With rev-vdW-DF2, we obtain for W_Mo in Mo(111) (site depth 2.5 Å) a height of W relative to the top atomic plane of the clean surface of -2.46 Å, an off-site displacement of W of 0.01 Å, a nearest-neighbor W–Mo distance of 2.48 Å, a net Bader charge of W of -0.01 e and a maximum host-atom displacement of 0.03 Å.
With RPBE, we obtain for Hf1 O2 (No. 14) (baddeleyite, a < b < c, β = 100°, uniaxial tensile stress along [10-1]) a tensile stress (true) at 1% extension of 1.78 GPa, a tensile stress (true) at 2.5% extension of 4.41 GPa, a tensile stress (true) at 3.8% extension of 6.50 GPa, a tensile stress (true) at 4.4% extension of 7.48 GPa, a tensile stress (true) at 5% extension of 8.49 GPa and a tensile stress (true) at 5.6% extension of 8.95 GPa.
Calculations on a defect-free In-O bonding site near the interface of an a-SiO2 film on a-InGaZnO4 (model 2) (0.4 Å into the amorphous SiO2 from interface 1, total charge 0, reaction: among the atoms of In-O + HCl, a step that breaks In-O, In-O and In-O and forms In-O, In-O, In-Cl and Zn-O) with r²SCAN (remark: one path at one site in one model; a more direct path may be much lower; an end point may not be fully relaxed; may include a change elsewhere in the stack; not checked against measurements) yield an apparent reaction barrier measured from the isolated neutral site and gaseous HCl of 1.37 eV.
Calculations on interstitial Ir in alpha-quartz SiO2 (P3221) (net spin 1 μB at charge 0 and 0 μB at charge -1) with HSE (remark: such values missed their lab check) yield a lattice relaxation energy in charge state 0, starting from the relaxed structure of charge state -1 of 1.22 eV, a mean number of phonons emitted (Huang–Rhys factor) on relaxing in charge state 0 from the charge -1 geometry of 57, an effective vibrational energy ħΩ of the charge 0 state along the 0/-1 configuration coordinate of 16 meV, a lattice relaxation energy in charge state -1, starting from the relaxed structure of charge state 0 of 1.37 eV, a mean number of phonons emitted (Huang–Rhys factor) on relaxing in charge state -1 from the charge 0 geometry of 52 and an effective vibrational energy ħΩ of the charge -1 state along the 0/-1 configuration coordinate of 21 meV.
Calculations on the reaction RuO(OH)* → RuO* + OH* on Al-terminated RuAl(100) with harmonic transition-state theory on RPBE//rev-vdW-DF2 yield a log₁₀ of the forward rate constant kf (s⁻¹) at 200 °C of 5.6, a log₁₀ of the forward rate constant kf (s⁻¹) at 300 °C of 6.8, a log₁₀ of the forward rate constant kf (s⁻¹) at 400 °C of 7.7 and a lg(k_rev/s⁻¹) at 300 °C, site-normalised, unit coverages of 7.9.
With TASK on r2SCAN+rVV10 geometries, we obtain for a shorted capacitor of wurtzite Al0.75Y0.25N (0001) between N-ended TaN(111) electrodes (8 cation planes thick, ordered alloy with zigzag chains of the rarer cation, rock-salt TaN strained to fit the film, abrupt single-domain model) (remark: the same calculation in r2SCAN+rVV10 missed its lab check; the electrode is strained by up to 7.8%; an electrode reconstructed; includes any change in the interface's bonding) an electron barrier with polarization pointing away from the electrode minus that with it pointing toward the electrode of -0.39 eV.
With r2SCAN+rVV10, we obtain for rutile TiO2 with 1 Al for Ti and 1 interstitial H in 8 formula units (lowest arrangement found, (101) film clamped to the lattice of SnO2, space group P1) (remark: not checked against measurements; for one orientation of the dopants) an effective co-ordination number of titanium of 5.2, a greatest distance of any Ti atom from its ideal site of 0.31 Å, a greatest distance of any O atom from its ideal site of 0.20 Å, an average distance from H to its bonded neighbors of 0.975 Å, a length of the shortest bond to any hydrogen atom of 0.975 Å and an effective co-ordination number of hydrogen of 1.
Calculations on the reaction CH3C(O)CHCCH* → CH3CCHCCH* + O* on Al/Ir-terminated IrAl(110) with harmonic transition-state theory on RPBE//rev-vdW-DF2 yield a log₁₀ of the forward rate constant kf (s⁻¹) at 200 °C of -1.1, a log₁₀ of the forward rate constant kf (s⁻¹) at 300 °C of 1.2, a log₁₀ of the forward rate constant kf (s⁻¹) at 400 °C of 2.9 and a lg(k_rev/s⁻¹) at 300 °C, site-normalised, unit coverages of 2.7.